crystal, space group, case, theory, remark, result
P42/nmc-phase ZrO₂ (tetragonal), -, "clamped to the polar phase's (011) plane at +3% biaxial strain, in its own lowest orientation", r2SCAN+rVV10, "the tetragonal cell is distorted, and is tetragonal only on average", crystal density 5.845 g/cm3; effective polar phonon frequency 252 1/cm
CH₃OH/Al₃Sc(111) with mixed Al/Sc termination, -, -, rev-vdW-DF2, this method missed its lab check on binding energies, harmonic Gibbs free energy of adsorption at 10 Pa and 200 °C 0.25 eV; harmonic Gibbs free energy of adsorption at 10 Pa and 300 °C 0.47 eV; harmonic Gibbs free energy of adsorption at 10 Pa and 400 °C 0.69 eV
the gas-phase dissociative electron attachment e⁻ + CuCl(CO) → CuCl⁻ + CO, -, -, CCSD(T)//ωB97X-D3(BJ), not checked against measurements, 0 K thermochemical limit for the reaction 0.56 eV
amorphous indium-gallium oxide (1:1 In:Ga), -, "H atom (of a hydroxyl; nearest O at 0.979 and 1.97 Å; its O has In at 2.13 Å (which has 5 O), In at 2.26 Å (6 O), In at 2.56 Å (6 O)) at interstitial H (charge -1; as a hydroxyl; nearest metals In at 2.7 Å, In at 2.7 Å, Ga at 2.9 Å, In at 3.0 Å and In at 3.0 Å)", HSE06 on r2SCAN geometries, "such values missed their lab check, which had only other elements; a learned potential made the glass; metals trap two of the electrons, and in HSE06 such forms are almost never as stable as charge +1", ²H NMR quadrupolar coupling parameter C_Q 0.255 MHz; η (EFG) 0.04
anatase TiO₂ supercell of 16 formula units with 2 Ga and 1 Mo substituting for Ti, -, "lowest arrangement found, stress-free, space group P-4m2", r2SCAN+rVV10, not checked against measurements, greatest distance of any O atom from its ideal site 0.07 Å
zirconium trialuminide, #139, "titanium substituting for aluminum, the 4d Al site, D023 structure", LAK + defect scattering theory, not checked against measurements, "average residual resistivity per at.% over crystal directions, dilute limit 37.3 μΩ cm per at.%"
gaseous AlH3(NMe3), -, name: trihydrido(trimethylamine)aluminium, ωB97M-V without VV10//ωB97X-D3(BJ), -, electric dipole moment 5.27 D
gas-phase dissociative electron attachment e⁻ + InH(NEtMe) → In(NEtMe)⁻ + H, -, -, B2GP-PLYP-D3(BJ)//ωB97X-D3(BJ), not checked against measurements, 0 K thermochemical limit for the reaction 0.85 eV
Mg-Hf co-doped wurtzite AlN with 8.33% Mg and 8.33% Hf on the cation sites, -, "(0001) film at +2% biaxial strain, one quasi-random Al40Mg4Hf4N48 cell", r²SCAN, not checked against measurements, "open-circuit LA velocity along c, vL^D 8.75 km s⁻¹"
amorphous InGaZnO_x (In/Ga/Zn molar ratio 1/1/2), -, "Zn atom (bonded to 4 O; 2.87 Å from the defect) at an O vacancy holding one H (charge -1; as H on metal; the missing O was bonded to 1 In and 2 Zn; nearest metals Zn at 1.9 Å, Zn at 2.3 Å, Zn at 2.9 Å, In at 2.9 Å and Zn at 3.3 Å)", HSE06 on r2SCAN geometries, "such values missed their lab check; a learned potential made the glass; it may ionize in a larger cell; metals trap two of the electrons, and in HSE06 such forms are almost never as stable as charge +1; includes a lasting rearrangement of the glass", ⁶⁷Zn quadrupolar coupling constant C_Q -12.2 MHz
Si-terminated bare CoSi₂(111) surface (outermost trilayer Si-Co-Si), -, "C atom (bonded to O and 2 C, and to Co of the surface) of intact adsorbed hexafluoroacetylacetone (enol), coverage 0.91 per nm²", r2SCAN+rVV10, -, C–O bond length 1.41 Å; length of the shortest carbon–carbon bond 1.42 Å; longest C-C bond distance 1.52 Å; C(adsorbate)-Co(surface) bond distance 2.07 Å; vertical offset Δz from the highest non-H atom of the pre-adsorption surface 1.7 Å
2H-MoTe2, P63/mmc, H on Te's site, DD-RSH-CAM, this method missed its lab check on levels, "PL FWHM (300 K, hole capture, initial charge -1) 0.19 eV"
amorphous InGaZnO_x (In/Ga/Zn molar ratio 3/2/1), -, "O atom (bonded to 4 In; 3.25 Å from the defect) at an O vacancy holding one H (charge -1; as H on metal; the missing O was bonded to 2 In, 1 Ga and 1 Zn; nearest metals Ga at 2.1 Å, In at 2.1 Å, Zn at 2.4 Å, In at 2.5 Å and In at 3.6 Å)", LAK on r2SCAN geometries, "such values missed their lab check; a learned potential made the glass; metals trap two of the electrons, and in HSE06 such forms are almost never as stable as charge +1; includes a lasting rearrangement of the glass", ¹⁷O quadrupolar coupling constant C_Q 2.23 MHz
oxidative addition Pt(CH₃)₂(g) + HCl(g) → PtH(CH₃)₂Cl(g), -, -, CCSD(T)//ωB97X-D3(BJ), the same calculation in ωB97M-V missed its lab check on transition metals' reaction enthalpies, heat of reaction ΔH at 298 K -99.9 kJ/mol
gas-phase dissociative ionization e⁻ + BMe2(SMe) → BMe2⁺ + SMe + 2 e⁻, -, -, ωB97M-V//ωB97X-D3(BJ), not checked against measurements, 0 K thermochemical limit for the reaction 10.46 eV
"GaN(0001)-2×2, N adatom structure, H-covered", -, "neutral O atom on N's site, 1.05 nm² cell", RPBE//r2SCAN+rVV10, r2SCAN+rVV10 missed its lab check; includes a rearrangement of the surface; the polar slab has an unscreened field, segregation energy from the sixth atomic layer to an adatom's place (negative if favourable) -0.28 eV
amorphous InGaZnO4 (cooled at 270 K/ps), -, "O atom (bonded to 2 In, 1 Ga and 1 Zn at 1.85 to 2.27 Å), defect-free, quenched sample 3", LAK on r2SCAN geometries, such values missed their lab check; a learned potential made the glass, ¹⁷O quadrupolar coupling constant C_Q -2.00 MHz
"O vacancy with 2 neighboring O replaced by 2 N, near the a-HfO₂/a-In₂O₃ interface", -, 2.4 Å into the amorphous In2O3 from interface 1, HSE06, one site in one model, "net magnetic moment (spin only) in charge state +3 1 μ_B; largest atomic Hirshfeld spin population, on N, charge state +3 0.49 μ_B"
O₂* dissociation to 2 O* on Ir(111) pre-covered with 5.8 O atoms/nm², -, 1.03 nm² cell, RPBE//rev-vdW-DF2, -, "intrinsic activation energy of the surface step, from the adsorbed reactant 0.28 eV; reverse barrier referenced to the products adsorbed separately 1.81 eV; transition-state energy relative to that on the clean surface, both referenced to the gas phase 0.46 eV"
gas-phase dissociative ionization e⁻ + GeMeBr2 → GeMeBr + Br⁺ + 2 e⁻, -, -, B2GP-PLYP-D3(BJ)//ωB97X-D3(BJ), not checked against measurements, 0 K thermochemical limit for the reaction 13.76 eV
CHC(C)O + O → CC(C)O + OH reaction with all species adsorbed on Ru(101̄5), -, -, harmonic transition-state theory on RPBE//rev-vdW-DF2, -, log10 of the forward reaction rate per site in s⁻¹ at unit coverages and 200 °C -3.3; log10 of the forward reaction rate per site in s⁻¹ at unit coverages and 300 °C -0.4; log10 of the forward reaction rate per site in s⁻¹ at unit coverages and 400 °C 1.7; base-10 logarithm of the per-site reverse rate constant in s⁻¹ at 300 °C and unit coverages 2.3
amorphous InGaZnO_x (In/Ga/Zn molar ratio 1/3/2), -, "O atom (bonded to 1 In, 2 Ga and 1 Zn; 3.95 Å from the defect) at interstitial H (charge -1; as a hydroxyl; nearest metals Zn at 2.4 Å, In at 2.7 Å, In at 2.8 Å, Ga at 2.8 Å and Ga at 3.0 Å)", r²SCAN, "such values missed their lab check; a learned potential made the glass; it may ionize in a larger cell; metals trap two of the electrons, and in HSE06 such forms are almost never as stable as charge +1", ¹⁷O quadrupolar coupling constant C_Q -2.23 MHz; η (EFG) 0.39
reaction Mo((CH3)3CN)2(N(CH3)2)2(NH2)* → Mo((CH3)3CN)2(N(CH3)2)2* + NH2* on Mo/N-terminated β-Mo2N(001), -, -, rev-vdW-DF2, -, "transition-state Mo–N bond length for the bond being broken 2.87 Å; imaginary frequency of the transition state (magnitude, rigid slab) 210 1/cm; Bader charge on the adsorbate in the transition state (net) -1.56 e; ΔE_ZPE‡ for the forward reaction -0.04 eV"
Pt in place of one Ru atom 4.2 Å below the Al/Ru-terminated RuAl(110) surface, -, -, BEEF-vdW on rescaled rev-vdW-DF2 geometries, the same calculation in rev-vdW-DF2 missed its lab check on pure metals, "E_sub (Pt replacing Ru, solid Pt and Ru as references) -1.20 eV"